Computed values

When tetragonal Sr2LaMn2O7 [I4mm, #107] (↑↓↑↓ spin stacking of (100) planes) is calculated with DFT (PBEsol), the net magnetic moment is 0.0 μB per atom.

We ran r2SCAN meta-GGA on tetragonal NbPt3 [I4/mmm, #139] and found that its lattice constant a is 3.941 Å, its lattice constant c is 8.066 Å, its density is 17.98 g/cm³, its mean distance to the nearest neighbour is 2.787 Å, its shortest distance from Pt to its first shell of neighbours is 2.787 Å and its longest distance from Pt to its first shell of neighbours is 2.819 Å.

We ran r2SCAN meta-GGA on trigonal LaTaN2O [P3_221, #154] and found that its formation energy is -2.3 eV per atom.

We ran HSE06+D3(BJ) on trigonal HfTi2Te6 [P-31m, #162] (ordering with P-31m symmetry, 33% of pairs unlike) (remark: doubtful: it includes the strain energy of another functional's geometry) and found that its energy relative to the P-31m order with 67% unlike pairs is -1.588 meV/atom.

We ran SCAN on monoclinic WAs2 [C2/m, #12] (ε_biax = +2.4% in the (100) plane) and found that its density of states within about 0.2 eV of the Fermi level is 0.295 states/eV per atom, its energy relative to the unstrained cell is 17.23 meV/atom and its mean in-plane stress, positive in tension is 6.863 GPa.

We ran rev-vdW-DF2 on trigonal Sn2Re2Se5Te3 [P3m1, #156] (at p = 4 GPa) (remark: doubtful: the average over energy may be far from the value at the Fermi level itself, and can even change the other way) and found that its density of states within about 0.4 eV of the Fermi level is 0.616 states/eV per atom.

When monoclinic Cu4Ni2SiGeO10 [Cm, #8] (+0.75% strain applied along the [001] axis) is calculated with PET-OMat-S (machine-learned potential), the volume is 12 Å³ per atom.

When CrPt4Au3 [I4/mmm] is calculated with DFT (PBEsol), the net magnetic moment is 0.4 μB per atom.

We ran rev-vdW-DF2 on monoclinic HfSn2S2Te2Se2 [C2/m, #12] (keeping the TiSn2S2Te2Se2 lattice) and found that its mean distance to the nearest neighbour is 2.672 Å and its mean distance from the Hf site to its 6 nearest neighbours is 2.729 Å.

When trigonal ordered HfSe1.8Te0.2 [P3m1, #156] (ε_biax = +2% in the (0001) plane) is calculated with rev-vdW-DF2, the volume is 26 Å³ per atom.

We ran PET-OMAD-S (machine-learned potential) on alpha′-Ag3In [Pm-3m, #221] (remark: without LO-TO splitting) and found that its highest zone-center phonon frequency is 157 cm⁻¹.

When Ba2NiP2 [I4/mmm] (at 1 GPa) is calculated with DFT (PBEsol), the spin polarisation near the Fermi level is -11.28 % and the largest spin moment on one atom is 0.369 μB.

When trigonal Sc3TiSn2N2 [P3m1, #156] (ε_biax = +1.6% in the (0001) plane) is calculated with DFT (PBEsol), the volume is 16 Å³ per atom.

We ran BEEF-vdW on monoclinic AgZnTe2 [Cm, #8] and found that its density of states within about 0.4 eV of the Fermi level is 0.499 states/eV per atom.

When rhombohedral SrGeF [R-3m, #166] is calculated with HSE06 hybrid DFT, the calculated band gap is 1.1 eV.

When hexagonal YZnPb [P6_3/mmc, #194] (ε_biax = -0.75% in the (11-20) plane) is calculated with r2SCAN meta-GGA, the density of states within about 0.4 eV of the Fermi level is 0.167 states/eV per atom, the energy relative to the unstrained cell is 1.085 meV/atom and the mean in-plane stress, positive in tension is -0.953 GPa.

We ran rev-vdW-DF2 on orthorhombic CrSCl [Pmmn, #59] and found that its lattice constant a is 3.427 Å, its lattice constant b is 4.728 Å, its lattice constant c is 7.320 Å, its density is 3.346 g/cm³, its mean distance to the nearest neighbour is 2.363 Å and its shortest distance from Cl to its first shell of neighbours is 2.360 Å.

When monoclinic Fe2Pd5 [C2/c, #15] (-0.8% strain applied along the [010] axis) is calculated with DFT (PBEsol), the longest distance from Pd to its first shell of neighbours is 2.931 Å and the mean transverse strain is 0.281 %.

We ran r2SCAN meta-GGA on tetragonal LaZnGa3 [I-4m2, #119] ([100]–[001] shear strain: +3.6%) and found that its density of states within about 0.2 eV of the Fermi level is 0.222 states/eV per atom, its energy relative to the unstrained cell is 1.901 meV/atom and its shear stress is 1.363 GPa.

We ran DFT (PBEsol) on MoCoPt2 [P4/mmm] and found that its orbital moment of the most magnetic element is 0.022 μB.

We ran DFT (PBEsol) on tetragonal ZrTiCoIn [P4mm, #99] and found that its density is 7.643 g/cm³, its mean distance to the nearest neighbour is 2.677 Å, its lattice constant a is 3.070 Å, its lattice constant c is 7.213 Å and its mean distance from the Zr site to its 13 nearest neighbours is 3.015 Å.

We ran HSE06 hybrid DFT on CoAu3Sn4 [P-3m1] and found that its density of states within about 0.2 eV of the Fermi level is 0.328 states/eV per atom.

We ran HISS on hexagonal Xe [P6_3/mmc, #194] (ε_biax = -1.2% in the (0001) plane) and found that its calculated smallest direct gap is 7.848 eV. In the lab, unstrained Xe (solid, Fm-3m) shows a band gap of 9.33 eV.

When cubic Rb3TaTe4 [I-43m, #217] (ε_biax = +1.2% in the (001) plane) is calculated with DFT (PBEsol), the hole mass (harmonic mean over directions) is 0.800 m_e, the energy relative to the unstrained cell is 1.005 meV/atom and the mean in-plane stress, positive in tension is 0.339 GPa.